Simulation summary

According to rev-vdW-DF2, Ti(C6H6)2 adsorbed on the Si-terminated C54 TiSi2(111) surface has a shortest bond from adsorbate Ti to surface Si of 2.89 Å, a longest Ti-C bond length within the adsorbate of 2.37 Å and a longest C-C bond length within the adsorbate of 1.42 Å.